At the LAK + Boltzmann transport with a constant mean free path level, orthorhombic AsCoHf [Pnma, No. 62] (r2SCAN structure, axes b < a < c) (remark: the same calculation in r2SCAN missed its lab check; its Fermi surface is small, so slight doping could change this greatly) shows an ordinary weak-field Hall coefficient at 295 K (negative if electron-like) (field along a) of -258 ×10⁻¹⁰ m³/C, an ordinary weak-field Hall coefficient at 295 K (negative if electron-like) (field along b) of 8.63 ×10⁻¹⁰ m³/C, an ordinary weak-field Hall coefficient at 295 K (negative if electron-like) (field along c) of 167 ×10⁻¹⁰ m³/C and an ordinary weak-field Hall coefficient at 295 K (negative if electron-like) (averaged over directions) of -27.7 ×10⁻¹⁰ m³/C.

According to r2SCAN+rVV10//rev-vdW-DF2, SiFI(ads) → SiI(ads) + F(ads) on Si-terminated tetragonal WSi2(112) (remark: not checked against measurements) has a reaction energy (each species adsorbed separately) of -0.35 eV.

According to optB88-vdW//r2SCAN+rVV10, the reaction aniline → C6H6N* + H* (by C-H scission) on clean (010) surface of orthorhombic NiSi (Pnma, b < a and b < c) (1.13 nm² cell) (remark: r2SCAN+rVV10 missed its lab check on barriers; the slab has a lower form) has an activation barrier (from the adsorbed state) of 1.19 eV and a transition-state energy (relative to the separated reactants) of -0.63 eV.

According to HSE06 on r2SCAN+rVV10 geometries, antipolar o-HfO2 (Pbca) with 3.12% Mg cation substitution compensated by 1.56% vacancies on the O sublattice (clamped to the polar phase's (001) plane at 0% biaxial strain, in its own lowest orientation, one quasi-random Hf31MgO63 cell) (remark: not checked against measurements) has a computed band gap (counting any defect levels) of 5.46 eV.

According to PBE0-D3(BJ), the gas-phase reaction Ta(allyl)Cl4 → TaCl4 + allyl has a shortest Ta-C distance to the leaving ligand in the reactant of 2.206 Å, a longest Ta-C distance to the leaving ligand in the reactant of 2.765 Å, a total Wiberg-Mayer bond order to the leaving ligand of 1.11, a Bader charge on the leaving ligand in the reactant of -0.28 e and an electronic dissociation energy to unrelaxed fragments of 309 kJ/mol.

According to transition-state theory on optB88-vdW//r2SCAN+rVV10, the reaction HfCp2Cl2 → Hf(C5H5)Cl2* + C5H5* (HfCp2Cl2 = dichlorobis(cyclopentadienyl)hafnium) on Pt(111) (clean surface) (1.07 nm² cell, gas at 10 Pa) (remark: r2SCAN+rVV10 missed its lab check on sticking probabilities; a lower, reacted state exists; its electronic state is in doubt; the saddle covers only part of the step; the saddle may be that of another motion; with estimated vibrations) has a log10 of the net rate per site in s⁻¹, ignoring competing reactions (150 °C) of 4.1, a log10 of the net rate per site in s⁻¹, ignoring competing reactions (250 °C) of 4.1, a log10 of the net rate per site in s⁻¹, ignoring competing reactions (350 °C) of 4.0 and a log10 of the net rate per site in s⁻¹, ignoring competing reactions (450 °C) of 3.9.

At the HSE06 level, a •N≡Ga3 center near the interface of Al2O3 on GaN(0001) (1.1 Å into the GaN from interface 2, the N face, (000-1), of GaN against Al2O3, total charge 0, reaction: N-H → bare N + H on a nearby anion) (remark: one path at one site in one model; not checked against measurements) shows a forward barrier of 2.18 eV, a reverse barrier of 0.04 eV and a reaction energy (final less initial state) of 2.14 eV.

According to r2SCAN with HSE06 band edges, interstitial Si in zinc-blende GaAs [F-43m] (in the growth that favours it most, with chemical potentials relative to the elements of 0 eV for Si) (remark: a lower state may be missing; the guest may have taken a host atom's site; not checked against measurements) has a formation energy with Fermi level at valence band top (charge 0) of 4.48 eV.

At the RPBE on rescaled rev-vdW-DF2 geometries level, a single P-for-Ti substitution 0.2 Å under the mixed Si–Ti termination of Ti5Si3(0001) (P relaxes off the site) (remark: the same calculation in rev-vdW-DF2 missed its lab check on pure metals) shows a substitution energy (P taken from gaseous PH3 minus 3/2 H2, Ti returned to solid Ti) of -0.09 eV and a segregation energy (from the like site 5.1 Å deep, negative if this site is favored) of -1.44 eV.

According to r2SCAN+rVV10, the reaction Ru(dmbd)(CO)3 → Ru(dmbd)(CO)2* + CO* (Ru(dmbd)(CO)3 = tricarbonyl(2,3-dimethylbutadiene)ruthenium) at a full inhibitor layer of butanethiol (bound by BuSH → C4H9S* + ½ H2; 6.1 per nm²), less one molecule per cell, on Cu(111) (clean surface) (1.48 nm² cell) (remark: not checked against measurements; the inhibitors move aside, over an unknown barrier) has a reaction energy (from the separated reactants to the adsorbed products) of 0.80 eV.

According to ωB97M-V/SMD//B3LYP-D4, the first transition state in the aqueous cleavage of the Ti-N bond of Ti(OH)3-NH2 (a cluster model of the oxidised surface of a nitride of Ti) by F⁻ (3 further explicit waters, etchant at 1 mol/L, a path on which the metal first binds the new group; at this point: Ti-F forms) has a Ti-N Wiberg bond order (bond to the leaving group) of 0.33, an intrinsic atomic orbital charge on the central Ti of 1.37 e, an intrinsic atomic orbital charge on the leaving N of -0.80 e and a Ti-F Wiberg bond order (forming bond) of 0.10.

According to r2SCAN on r2SCAN+rVV10 geometries, a C atom (in C8H23N4Ti; bonded to 3 H and N; one of 6 alike) of reacted Ti(NMe2)4 (split into C8H23N4Ti (on W) and H (on W)) on bare W(110) (coverage 0.88 per nm²) (remark: other products may be lower; the hole is probably overscreened in this small cell; a charge-transfer final state, so the main line may lie higher) has a Bader charge of C (with the core hole, counting its charge) of -0.77 e and an adsorbate's gain of Bader electrons with the core hole (which overstates the charge transfer) of 0.80.